Calculated properties

Within DFT-r2SCAN, an O atom (bonded to 1 In and 2 Ga; to 1 In, 2 Ga and 1 Zn without the defect; 2.83 Å from the defect) at an O vacancy (charge 0; the missing O was bonded to 1 In, 1 Ga and 1 Zn; nearest metals Zn at 1.6 Å, Ga at 1.9 Å, In at 1.9 Å, Ga at 2.6 Å and Ga at 3.0 Å) in amorphous InGaZnO₄ (remark: not checked against measurements; a learned potential made the glass; with the core hole its sign may differ) is found to have an initial-state chemical shift of the O 1s binding energy from its mean in the defect-free film of 0.16 eV and an initial-state contribution to the O 1s binding energy shift, referenced to the same atom with no defect present of 0.02 eV.